compound  symmetry  case  method  remark  result
Sb2Sc3Te  C2/c  -  r²SCAN  -  mean distance from Sb to its 6 nearest neighbours 2.926 Å
CaFe2BiO6  R3  -  r²SCAN  -  density of states within about 0.4 eV of the Fermi level 0.195 states/eV per atom; spin polarisation near the Fermi level 26.01 %; largest spin moment on one atom 3.740 μB
CaYLuO4  Cmc21  -  MACE-MPA-0 (machine-learned potential)  -  volume 14 Å³ per atom
P2ScZr (11-20) surface  R-3m  3.7 Å thick film  HSE06  doubtful: it includes the strain energy of another functional's geometry  surface energy 1.5 J/m²
Sr3Au2In7  C2/m  -  r²SCAN+rVV10  -  density of states within about 0.4 eV of the Fermi level 0.401 states/eV per atom
BaZnP  -  (010) film, about 12 Å thick (on the ordered crystal's own axes)  GGA-PBEsol  -  lattice constant a 6.656 Å; lattice constant b 11.39 Å; mean distance to the nearest neighbour 2.647 Å; height between the outermost atoms 10.65 Å
1T-niobium(IV) telluride  -  -  HSE06+D3(BJ)  -  density of states within about 0.4 eV of the Fermi level 0.508 states/eV per atom
PdAg8  I4/mmm  neutral Ag interstitial, 27-atom cell  r²SCAN  -  largest shift of a host atom 0.413 Å